First-principles data

With HSE, we obtain for substitutional yttrium (Y_C) in cubic diamond (carbon) (charge +2, spin 3/2, about C3v symmetry, nucleus: C with 3 C at 1.50 Å and 1 Y at 2.05 Å, 3.13 Å from the atom with the most spin) (remark: the ground state is unsure) an A_iso(¹³C) of 2.50 MHz, a ¹³C anisotropic hyperfine parameter b (A∥ = a + 2b) of 3.39 MHz, a Voronoi spin population of the atom of 0.081 electrons, a s-orbital spin population in the atom's PAW sphere of 0.003 electrons and a local p-channel spin population (PAW-sphere projection) of 0.050 electrons.

With HSE, we obtain for the gallium–titanium complex (Ga_Si–Ti_Si) in 4H-carborundum (P63mc, hexagonal) (4H polytype, charge 0, spin 1/2, on the hexagonal site of Si and the quasi-cubic site of Si, about Cs symmetry, nucleus: C with 4 Si at 1.87 to 1.89 Å, 2.99 Å from the atom with the most spin, mean of 2 alike) (remark: probably depends on the cell's size) an A_iso(¹³C) of 2.27 MHz, a ¹³C anisotropic hyperfine parameter b (A∥ = a + 2b) of 3.02 MHz, a Voronoi spin population of the atom of 0.026 electrons, a s-orbital spin population in the atom's PAW sphere of 0.001 electrons and a local p-channel spin population (PAW-sphere projection) of 0.017 electrons.